Crystal & Case & Method & Remark & Initial-state contribution to the O 1s binding energy shift from the average over O atoms in the defect-free film [eV] & O 1s binding energy shift without final-state effects, relative to the same atom in the absence of the defect [eV] \\
\hline
non-crystalline InGaZnO$_{4}$ formed by cooling at 3 kelvin per picosecond & O atom (bonded to 1 In and 2 Ga; 3.22 Å from the defect) at an O vacancy (charge 0; the missing O was bonded to 2 In and 1 Zn; nearest metals Zn at 1.6 Å, In at 1.9 Å, In at 1.9 Å, Ga at 3.3 Å and Zn at 3.6 Å) & DFT (r2SCAN) & not checked against measurements; a learned potential made the glass; with the core hole its sign may differ & -0.27 & -0.04 \\